{"formula": "orthorhombic SbSc4Te3", "sg": "Cmmm, orthorhombic", "case": "neutral Sc vacancy defect (next to 1 Sb and 5 Te), 32-atom cell, from the pure elements", "xc": "r²SCAN", "formation energy E_f [eV]": 0.2}